DFT results

compound	system	method	remark	result
Ta + Tl system (two neutral atoms in free space)	lowest electronic state found, head-on collision, vs. center-of-mass energy	scalar-relativistic ωB97M-V	not checked against measurements; lacks spin-orbit coupling, which matters here	r_min at 1 eV 2.238 angstrom; r_min at 3 eV 2.093 angstrom; r_min at 10 eV 1.847 angstrom; r_min at 30 eV 1.580 angstrom; r_min at 100 eV 1.278 angstrom
an isolated pair of neutral Nb and Os atoms	lowest electronic state found, head-on collision, by centre-of-mass energy	scalar-relativistic r2SCAN	not checked against measurements	r_min at 300 eV 0.943 angstrom; r_min at 1000 eV 0.714 angstrom; r_min at 3000 eV 0.525 angstrom
Cl + Ag system (two neutral atoms in free space)	lowest electronic state found, head-on collision, vs. center-of-mass energy	scalar-relativistic r2SCAN	not checked against measurements	r_min at 1000 eV 0.567 angstrom; r_min at 3000 eV 0.3861 angstrom
W–W pair (neutral atoms, isolated)	lowest electronic state found, head-on collision, vs. center-of-mass energy	scalar-relativistic Hartree-Fock	not checked against measurements; lacks spin-orbit coupling, which matters here	r_min at 3 eV 1.949 angstrom; r_min at 10 eV 1.667 angstrom; r_min at 30 eV 1.437 angstrom; r_min at 100 eV 1.196 angstrom